Calculated properties

| Compound | System | Theory | Remark | Transition-state energy referenced to the vapor-phase reactant [eV] |
|---|---|---|---|---|
| the reaction Ru(cod)(CO)3* → Ru(cod)(CO)2* + CO* on Ru(0001) precovered with 10.1 H per nm² | 1.59 nm² cell, cod: 1,5-cyclooctadiene | r2SCAN+rVV10//rev-vdW-DF2 | the same calculation in rev-vdW-DF2 missed its lab check on clean surfaces' barriers; the search may have missed a lower arrangement of the layer | -3.99 |
| adsorbed HCOOH → adsorbed HCOO + adsorbed H on Rh(111) bearing 2.5 Me-amd ligands per nm² | 1.57 nm² cell, Me-amd: N,N'-dimethylacetamidinate | optB88-vdW//rev-vdW-DF2 | the same calculation in rev-vdW-DF2 missed its lab check on clean surfaces' barriers; any barrier to entering the layer is left out | -0.55 |